Simulation summary

r2SCAN+U gives Ba2MgFeO6 [Fm-3m, no. 225] a permittivity at 633 nm (ε1) of 9.6 and a permittivity at 633 nm (ε2) of 2.9.

r2SCAN meta-GGA predicts that MgRhCuGa [F-43m, no. 216] has a permittivity at 633 nm (ε1) of -4.9 and a permittivity at 633 nm (ε2) of 6.9.

r2SCAN meta-GGA predicts that Sr3Si4 [Immm, no. 71] has a permittivity at 633 nm (ε1) of 4.6 and a permittivity at 633 nm (ε2) of 5.5.

r2SCAN meta-GGA gives Mg2ZrIn4 [I4/mmm, no. 139] a permittivity at 633 nm (ε1) of -3.7 and a permittivity at 633 nm (ε2) of 33.